DFT (LDA) run on TiO2/HfO2 superlattice (rutile phase, (110) stacking), 1 cation planes alternating with 1, at zero stress, Pm space group, undistorted rutile axes ordered a ≤ b (remark: the same calculation in r2SCAN+rVV10 missed its lab check; the cell is polar, so this may be a frozen ferroelectric's response; undoped rutile TiO2 comes out much too soft) finished: frequency of the soft mode polarized along a = 177 1/cm, ω_soft (E ∥ b) = 177 1/cm, soft-mode wavenumber along c = 71 1/cm, soft-mode share of the a-axis lattice permittivity = 0.45, b-axis soft-mode contribution normalized to the b-axis ionic dielectric constant = 0.45, soft-mode fraction of the ionic dielectric constant along c = 0.22
PBEsol ΔSCF on r2SCAN+rVV10 geometries run on monoclinic HfO2(-111) hydroxylated to 2.3 bridged and 2.3 terminal OH groups/nm², Hf atom (in C3H9HfNO; bonded to N and O, and to 3 O of the surface) of the adsorbed product of the step (O)2Hf(NEtMe)2* + H2O → (O)2Hf(NEtMe)(OH)* + HNEtMe (earlier: Hf(NEtMe)4 binds at O-H and loses NEtMe as HNEtMe, then the grafted group loses NEtMe as HNEtMe to another O-H), surface coverage 0.76 nm⁻² (remark: its lab check passed, but had no case like this; its calibration, in a metal, may not carry over; the product may have lower forms; less sure for a transition metal in a compound) finished: Hf 4f7/2 XPS binding energy referred to the vacuum level of the surface before adsorption and calibrated to a single measured peak = 20.49 eV
HSE06 ΔSCF on r2SCAN+rVV10 geometries run on a-SiO2 (4.1 OH/nm²), I atom (bonded to Ti; one of 2 alike) of intact adsorbed TiI4, surface coverage 0.69 nm⁻² (remark: its lab check passed, but had no case like this; one small patch, and a learned potential made the glass; the surface is metastable, as it has a lower form) finished: I 3d5/2 XPS binding energy referred to the vacuum level of the surface before adsorption and calibrated to a single measured peak = 624.18 eV
r2SCAN+rVV10 run on ZrO2:Ga (Pca2₁, 12.5% cation-site substitution, 3.12% of O sites vacant for charge balance), (111) film, biaxial strain ε = +2%, one quasi-random cation arrangement in a Zr28Ga4O62 cell (remark: not checked against measurements; the polar phase is strongly distorted) finished: mean static dielectric constant at fixed strain = 29.7, static relative permittivity ε_r along the film normal at constant strain = 28.6, ε_∞ (mean) = 4.85, κ along the long axis a (static, fixed strain) = 20.1, κ along b (static, fixed strain) = 30.4, ε_33^S (static, polar axis c) = 38.5
DLPNO-CCSD(T)/CBS//B3LYP-D4 plus ωB97M-V/SMD solvation run on reaction of Si(OH)F2–OSiH3 (model compound for SiO2) with HF and the H3O⁺ ion that cleaves the Si–O linkage in water, 3 extra explicit H2O, [preassociated etchant] = 1 M, associative mechanism (remark: this method missed its lab check) finished: Gibbs free energy of activation ΔG‡ at 25 °C for the greatest climb from the reactants or any previously reached minimum = 53.6 kJ mol⁻¹, common logarithm of the transition-state theory (TST) rate per bond per second with 1 molar pre-associated etchant at 25 °C = 3.4
r2SCAN + a Boltzmann size-effect model run on CuAl2-type AgIn2, single-crystalline, (100) top surface, in-plane current with I ⟂ [001], specularity parameter p = 0 at all surfaces (remark: not checked against measurements; its bulk resistivity comes from a calculation that missed its lab check) finished: resistivity of a 5 nm wide square wire at 295 K = 35.1 uOhm cm, resistivity of a 10 nm wide square wire at 295 K = 23.5 uOhm cm, resistivity of a 20 nm wide square wire at 295 K = 17.8 uOhm cm
DFT-HSE06 run on zinc-blende gallium(III) arsenide [F-43m, #216], platinum substituting for gallium (Pt_Ga), total magnetic moment 2 μB for q = +1 and 3 μB for q = 0 (remark: the spin is unsure; such energies were too low in their lab check) finished: vertical transition energy for radiative electron capture, initial charge state +1 = 1.04 eV, E_abs for electron photoemission to the conduction band from q = 0 (vertical) = 1.24 eV, classical (Franck-Condon) emission energy for radiative hole capture at charge 0 = 0.11 eV, E_opt (vertical), hole photoionization to the valence band from charge +1 = 0.31 eV
RPBE on rescaled rev-vdW-DF2 geometries run on Al in place of one Rh atom 0.2 Å below the Al/Rh-terminated RhAl(110) surface (remark: the same calculation in rev-vdW-DF2 missed its lab check on pure metals; reference state: run without spin, though it may be magnetic) finished: segregation energy E_seg with respect to the same type of site at a depth of 4.3 Å (negative if this site is favoured) = -1.47 eV
transition-state theory on r2SCAN+rVV10 run on hydrogenated amorphous silicon nitride (a-SiN:H, 20 at.% H, Si44N62H26 supercell), reaction Si-H + CH3OH → Si-OCH3 + H2 of one molecule with one Si-H bond, one 1.49 Å bond chosen for a low-energy final state, first coordination shell 1 H + 3 N around the attacked Si and 1 Si around the leaving H (remark: not checked against measurements; the glass is a bond-switching model; no tunnelling or back reaction) finished: log10 prefactor (s⁻¹, incl. ZPE term, 900 °C) = 12.1
HSE06 ΔSCF on r2SCAN+rVV10 geometries run on adsorbate-free β-Si3N4(0001), Al atom (bonded to 3 N of the surface) of reacted AlMe3 (split into Al (on N) and 3 × CH3 (on Si)), surface coverage 0.67 nm⁻² (remark: not checked against measurements; the surface is metastable, as it has a lower form; other products may be lower) finished: ΔBE(Al 2p3/2) vs. Al bonded to 3 C in AlMe3(g) = 0.99 eV
ωB97X-D3(BJ) run on the reactant complex of the gas-phase ligand exchange MoCl4 + AlH(CH3)2 → MoHCl3 + Al(CH3)2Cl, triplet finished: integrated spin density on the atoms of reactant 1 = 1.93
DFT (LDA) run on yttrium- and gallium-doped Pca2_1 Hf0.5Zr0.5O2 with the two dopants on 3.12% and 3.12% of the cation sites respectively and 1.56% of the O sites vacant for charge compensation, stress-free, Hf15Zr15YGaO63 SQS supercell, one configuration (remark: not checked against measurements) finished: a-axis length = 5.189 Å, cell parameter b = 5.004 Å, unit-cell parameter c = 5.027 Å
ωB97M-V without VV10//ωB97X-D3(BJ) run on gaseous ZnMe(nPr), name: methyl(propyl)zinc (remark: not checked against measurements) finished: isotropic static electronic polarizability = 11.6 Å3
PBEsol on rescaled r2SCAN geometries (VASP) run on germanium [Fd-3m, #227], P on Ge's site at the extrinsic stacking fault on (111), charge state 0, carrier included as in heavily doped material, relative to the bulk site (remark: not checked against measurements) finished: segregation energy in a cubic-stacked layer 1.2 Å from the fault centre = -0.004 eV, segregation energy in a hexagonally stacked layer 2.0 Å from the fault centre = -0.012 eV, segregation energy in a cubic-stacked layer 5.3 Å from the fault centre = -0.026 eV
optB88-vdW//rev-vdW-DF2 run on Al(C2H5)2Cl(ads) → Al(C2H5)2(ads) + Cl(ads) on Al-terminated RuAl(100) (remark: the same calculation in rev-vdW-DF2 missed its lab check; the saddle has no imaginary mode on a rigid slab; the top lies below the separated reactants or products) finished: activation energy (E_a) relative to the adsorbed reactant state = 0.50 eV, E_a,app (from the gas-phase reactant) = -1.49 eV
ωB97X-D3(BJ) run on gaseous TiBr2⁻, quartet, anion of: titanium dibromide (remark: a ground state's spin is unsure) finished: Ti Hirshfeld charge = -0.11 e, Hirshfeld partial charge on each bromine atom = -0.45 e, Hirshfeld spin population on the Ti atom = 2.86, integrated spin density on each Br atom (Hirshfeld partitioning) = 0.07